Calculated properties

| crystal | system | method | remark | segregation energy E_seg (zero: solute substituting in bulk IrAl, negative: bound) [eV] |
|---|---|---|---|---|
| Mo-for-Ir substitution at the Σ5 (310)[001] symmetric tilt grain boundary in IrAl of CsCl type | solute on the Ir site 2.1 Å away from the interface plane, boundary area of 0.85 nm² per solute atom | r2SCAN | not checked against measurements | 0.98 |